Computed values

At the G0W0@ωB97X-D3(BJ)//ωB97X-D3(BJ) level, gaseous Fe(iPr-amd)2 (name: bis(N,N'-diisopropylacetamidinato)iron) (remark: not checked against measurements) shows a binding energy of occupied level 37 (counted from the highest, with levels of like energy grouped) of 15.1 eV, a binding energy of occupied level 38 (counted from the highest, with levels of like energy grouped) of 15.8 eV, a binding energy of occupied level 39 (counted from the highest, with levels of like energy grouped) of 16.4 eV, a binding energy of occupied level 40 (counted from the highest, with levels of like energy grouped) of 17.1 eV, a binding energy of occupied level 41 (counted from the highest, with levels of like energy grouped) of 18.5 eV and a binding energy of occupied level 42 (counted from the highest, with levels of like energy grouped) of 19.8 eV.